Simulation summary

LAK on r2SCAN+rVV10 geometries run on γ-InSe (R3m) doped with Cl on 2% of the Se sites (3.4×10²⁰ cm⁻³), bulk layered crystal, neutral periodic doping, site neighboring 3 In on the upper (+z) half of its layer, lattice not relaxed after doping (undoped r2SCAN+rVV10), without SOC (remark: the same calculation in HSE06 missed its lab check) finished: absorption-edge blueshift of the pristine host in the rigid-band approximation (RBA) at equivalent electron doping = 0.696 eV, optical mass m_opt of the unperturbed host bands filled to the same electron concentration = 0.321 m0, rigid-band unscreened plasma energy of the pristine host at equal electron density = 1.21 eV
r2SCAN run on F-43m InSb containing 2.3×10²⁰ cm⁻³ of Zn_In defects (1.56% of In sites), regular array of uncharged dopant atoms, r2SCAN+rVV10-optimized cell of the undoped host, spin-orbit effects omitted (remark: the same calculation in HSE06 missed its lab check) finished: upward shift of the absorption onset energy = 0.253 eV, m*h,opt = 0.368 m0, plasma energy Ep without background dielectric screening = 0.919 eV
TASK on r2SCAN geometries run on F-43m CdTe containing 9.0×10²⁰ cm⁻³ of P_Te defects (6.25% of Te sites), regular array of uncharged dopant atoms, r2SCAN+rVV10-optimized cell of the undoped host, spin-orbit effects omitted (remark: the same calculation in HSE06 missed its lab check) finished: ΔEBM (pristine host, rigid-band model, equal hole density) = 0.362 eV, conductivity effective mass of the undoped host with the same number of holes in the rigid-band model = 0.640 m0, unscreened ħω_p (undoped host, rigid bands, same hole concentration) = 1.39 eV
HSE06 on r2SCAN geometries run on ZnO (hexagonal, P63mc) with 6.25% Hf occupancy on the Zn site (2.6×10²¹ cm⁻³), periodic doping, neutral charge state, lattice vectors held at pristine r2SCAN values, 3m symmetry at the dopant, SOC off (remark: this method missed its lab check; another form is close in energy, and other methods may prefer it) finished: absorption-edge blueshift of the pristine host in the rigid-band approximation (RBA) at equivalent electron doping = 2.791 eV, optical mass m_opt of the unperturbed host bands filled to the same electron concentration = 0.668 m0, rigid-band unscreened plasma energy of the pristine host at equal electron density = 3.31 eV
LAK on r2SCAN geometries run on ZnO (hexagonal, P63mc) with 6.25% P occupancy on the Zn site (2.6×10²¹ cm⁻³), dopants neutral and periodically arranged, cell fixed at undoped r2SCAN, Wyckoff site symmetry m, no SOC (remark: the same calculation in HSE06 missed its lab check) finished: absorption-edge blueshift of the pristine host in the rigid-band approximation (RBA) at equivalent electron doping = 1.965 eV, optical mass m_opt of the unperturbed host bands filled to the same electron concentration = 0.579 m0, rigid-band unscreened plasma energy of the pristine host at equal electron density = 2.51 eV
HSE06 on r2SCAN geometries run on Be-doped GaAlAs2 (P-4m2, 1.4×10²¹ cm⁻³, 12.5% of Ga sites substituted), non-SOC calculation, ordered alloy host at its undoped r2SCAN lattice constants, periodic neutral impurity array (remark: this method missed its lab check) finished: upward shift of the absorption onset energy = 0.415 eV, m*h,opt = 0.497 m0, plasma energy Ep without background dielectric screening = 1.95 eV
LAK on r2SCAN geometries run on InGaZnO4 (R3m) with I on 2.78% of the O sites (1.4×10²¹ cm⁻³), crystal with Ga and Zn in separate layers, periodic array of neutral dopants, site beside 1 Ga and 3 Zn, at the undoped r2SCAN lattice, no spin-orbit coupling (remark: the same calculation in HSE06 missed its lab check) finished: absorption-edge blueshift of the pristine host in the rigid-band approximation (RBA) at equivalent electron doping = 1.323 eV, optical mass m_opt of the unperturbed host bands filled to the same electron concentration = 0.466 m0, rigid-band unscreened plasma energy of the pristine host at equal electron density = 2.01 eV
r2SCAN run on hexagonal wurtzite CdSe (P6₃mc) containing 4.9×10²⁰ Br per cm³ on Se sites, 2.78% of them, regular array of uncharged dopant atoms, r2SCAN+rVV10-optimized cell of the undoped host, spin-orbit effects omitted (remark: the same calculation in HSE06 missed its lab check) finished: absorption-edge blueshift of the pristine host in the rigid-band approximation (RBA) at equivalent electron doping = 1.240 eV, optical mass m_opt of the unperturbed host bands filled to the same electron concentration = 0.333 m0, rigid-band unscreened plasma energy of the pristine host at equal electron density = 1.42 eV